First-principles data

diamond(100)-(2×1), with one H on each dimer atom, etch step (*C)2(*CH)CH + H2O(g) → (*C)2(*CH)C(OH) + H2(g) (H2O replacing H), 1.01 nm² cell | r²SCAN+rVV10 (remark: charges from the smooth valence density) | Bader charge of the reacting C atom at the transition state: 0.02 e | Bader charge of the reacting O atom at the transition state: -1.22 e
OH-terminated SiO2(101) (α-cristobalite, single silanols, 4.9 OH nm⁻²), etch step (*CH2)SiF(CH3)2 + HF(g) → *CH3 + SiF2(CH3)2(g) (HF breaking the last Si-C back bond), 1.63 nm² surface cell | r²SCAN+rVV10 (remark: charges from the smooth valence density) | Bader charge of the reacting C atom at the transition state: -1.33 e | Bader charge of the reacting Si atom at the transition state: 2.92 e | Bader charge of the reacting F atom at the transition state: -0.80 e | Bader charge of the reacting H atom at the transition state: 0.47 e